Calculated properties

When In1 K1 Te2 (No. 119) is calculated with vdW-DF3-opt1, the ΔHf is -0.7 eV per atom.
We ran PET-OMAD-S (machine-learned potential) on YTl2BiSeS3 (Pm) and found that its ΔHf is -1.0 eV per atom.
When C1 N1 Nb2 Ta2 (No. 164) is calculated with PBEsol, the ΔHf is -0.8 eV per atom.
We ran RPA@PBEsol on Mn1 Ru2 Ta1 (No. 123) (remark: doubtful: it includes the strain energy of another functional's geometry) and found that its ΔHf is -0.3 eV per atom.
When Al3 In1 Zn2 Zr2 (No. 69) is calculated with r2SCAN+SOC (remark: doubtful: it includes the strain energy of another functional's geometry), the ΔHf is -0.5 eV per atom.
When Ba1 Si1 Zn1 (No. 187) is calculated with PET-OMat-S (machine-learned potential), the ΔHf is -0.4 eV per atom.
When Cs2 H5 Rb3 (No. 12) is calculated with r2SCAN, the ΔHf is -0.2 eV per atom.
When Cu1 Pt4 (No. 139) is calculated with PBEsol, the ΔHf is 0.0 eV per atom.
When Al1 Rh3 (No. 194) is calculated with PET-MAD-S 1.6 (machine-learned potential), the ΔHf is -0.5 eV per atom.
When Al4 As2 Ga1 N3 (No. 5) is calculated with LDA (remark: doubtful: it includes the strain energy of another functional's geometry), the ΔHf is -0.9 eV per atom.
We ran PBEsol on AgAlSeTe (I212121) and found that its ΔHf is -0.4 eV per atom.
When As1 B3 P1 Sb1 (No. 8) is calculated with LDA (remark: doubtful: it includes the strain energy of another functional's geometry), the ΔHf is 0.0 eV per atom.